Q: What does PBE give for the TlAlPAs(010) surface in Pm (film 18.7 angstroms in thickness)?
A: The ionization potential is 4.98 eV.

Task: estimate the PBE+D3(BJ) result for a 2D sheet of Janus PtSSe in P3m1 (2 ML) (remark: doubtful).
Answer: ionization potential 5.67 eV

Q: What does HSE06@PBE give for a (100)-oriented surface of indium aluminum arsenide In₂AlAs₃ in I-4m2 (film 8.4 angstroms in thickness)?
A: The ionization potential is 5.35 eV.

Task: estimate the HSE06@PBE result for the γ-TeO₂(010) surface (film 7.7 angstroms in thickness).
Answer: ionization potential 6.83 eV

Q: What does PBEsol give for a sheet of In5GaTeSe5 (remark: doubtful)?
A: The ionization potential is 5.64 eV.

Task: estimate the HSE06@PBE result for the Ga₂PAs(110) surface in Pmc2₁ (film 10.3 angstroms in thickness).
Answer: ionization potential 5.47 eV

Q: What does RPBE give for the (010) surface of SnGeN2 in Ima2 (3.9 Å film)?
A: The ionization potential is 4.73 eV.

Q: What does LDA give for a 2D sheet of thallium indium iodide TlInI₂ (remark: doubtful)?
A: The ionization potential is 4.91 eV.

Task: estimate the r²SCAN result for the In₅P₄As(11-20) surface in R3m (film 8.5 angstroms in thickness).
Answer: ionization potential 5.39 eV

Task: estimate the LDA result for a 2D sheet of tungsten molybdenum selenide WMoSe₄ in Pmmn (2 ML).
Answer: ionization potential 5.26 eV

Q: What does PBE0@PBE give for a (11-20)-oriented surface of indium aluminum antimonide In₂AlSb₃ in P3m1 (film 4.5 angstroms in thickness)?
A: The ionization potential is 5.54 eV.

Task: estimate the MS2 result for the Sr₂Ca₂SiGe(100) surface in Pmn2₁ (film 9.8 angstroms in thickness).
Answer: ionization potential 2.89 eV